Computed values

Q: What does transition-state theory on HSE06-D3(BJ)//r2SCAN+rVV10 with a ωB97M-V cluster correction give for the reaction O-SiH(NMe2)2* + NH3 → O-Si(NH2)(NMe2)2* + H2 (co-reactant's ligand exchange; following O-H* + SiH(NMe2)3 → O-SiH(NMe2)2* + HNMe2; the grafted Si is bonded to one O of the surface) on α-cristobalite SiO2(101) with 4.9 single silanols per nm² (1.63 nm² cell) (remark: r2SCAN+rVV10 missed its lab check on barriers; a higher saddle may lie on the way)?
A: The decadic logarithm of the unimolecular rate constant (s⁻¹) for reaction of the adsorbed complex at 300 °C is -4.3 and the decadic logarithm of the unimolecular rate constant (s⁻¹) for reaction of the adsorbed complex at 400 °C is -2.1.